{"formula": "rhombohedral Y₂Fe₁₇N₃", "sg": "#166", "xc": "r2SCAN", "net spin moment [Bohr magnetons per atom]": 2.02}